Crystal	Case	Functional	Remark	⁷¹Ga C_Q [MHz]
InGaZnO4 in the amorphous phase	Ga atom (bonded to 5 O at 1.89 to 2.04 Å), melt-quench model no. 2, without defects	r2SCAN with semicore states	such values missed their lab check; a learned potential made the glass	-10.6